Compound & Functional & r(Br–H) within the adsorbate [Å] \\
\hline
adsorbed HBr on the Al-terminated ZrAl$_3$(110) slab in the D0₂₃ structure & rev-vdW-DF2 & 1.49 \\